ordered Ta$_2$Se$_{0.5}$Te$_{0.5}$, two-dimensional crystal, in-plane uniaxial ε = +1.5%, ⊥ shortest lattice translation / DFT (PBE) / average nearest-neighbour interatomic distance 2.823 Å / vertical distance between the top and bottom atoms 7.510 Å / shortest Se–neighbor distance in the first coordination shell 2.722 Å / longest center-to-vertex distance in the Se coordination polyhedron 2.840 Å / resulting in-plane strain in the transverse direction -0.527 %
tetragonal B$_5$P$_2$As$_2$Sb (space group I-4m2) / DFT (PBE) / formation energy from the elements -0.02 eV/atom
perovskite potassium trifluoronickelate, (001) biaxial strain, ε = -1.5% / DFT (PBE) / calculated density 3.921 g/cm³ / average nearest-neighbour interatomic distance 2.175 Å / shortest K–neighbor distance in the first coordination shell 2.827 Å / longest center-to-vertex distance in the K coordination polyhedron 2.863 Å / lattice strain perpendicular to the (001) planes 0.987 % [measured: unstrained KNiF3 (cubic perovskite, Pm-3m): density 3.986 g/cm³ (298 K, X-ray density)]
hexagonal bismuth(III) bromide (space group P6$_3$22) / r2SCAN+D3(BJ) / computed minimum direct energy gap 2.556 eV
hexagonal carborundum (space group P6$_3$mc) / DFT (PBEsol) / computed band gap 1.86 eV [measured: SiC (2H, P63mc): band gap 3.33 eV]
Zr2GeSiO8 (space group I-4) / HSE06@PBE / computed minimum direct energy gap 6.257 eV
trigonal vanadium(IV) selenide (space group P-3m1), (0001) biaxial strain, ε = +1.5% / PBE+D3(BJ) / computed band gap 0.00 eV
Nb4MoN5 (space group R-3m), at 5 GPa / SevenNet-l3i5 (machine-learned potential) / mean atomic volume 10.7 Å³ per atom
monoclinic ordered Hf$_{0.5}$Ti$_{0.5}$Cl$_4$ (space group P2) / PET-OMat-S+D3(BJ) (machine-learned potential) / mean atomic volume 26.2 Å³ per atom
KNaNiF4 (space group I4mm) / vdW-DF-cx (remark: doubtful: it includes the strain energy of another functional's geometry) / formation energy from the elements -2.40 eV/atom
monoclinic InVAs$_2$I$_2$ (space group Cm) / DFT (LDA) / net magnetization 0.12 μ_B/atom
Na6CTe (space group P-6m2) / DFT (PBEsol) / calculated density 2.311 g/cm³ / average nearest-neighbour interatomic distance 2.690 Å / cell length a 5.033 Å / cell length c 9.090 Å / avg. NN distance at the Te site (11 neighbors) 3.318 Å